DFT results

According to WC, TaNiCo4 (F-43m) has a density of states within about 0.2 eV of the Fermi level of 1.755 states/eV per atom, a spin polarisation near the Fermi level of -65.97 % and a largest spin moment on one atom of 1.057 μB. According to DFT (LDA), LaCoP (I41md) (+0.8% biaxial strain in the (001) plane) has a density of states within about 0.2 eV of the Fermi level of 1.025 states/eV per atom, an energy relative to the unstrained cell of 1.494 meV/atom and a mean in-plane stress, positive in tension of 1.532 GPa.